Task: estimate the HISS result for the (110) facet of GaAlNP (Pmc21) (15.2 Å thick).
Answer: ionization energy 5.95 eV

Q: What does DFT-r2SCAN give for the (11-20) facet of KNaGe2As2 (P3m1) (3.8 Å thick)?
A: The ionization energy is 3.21 eV.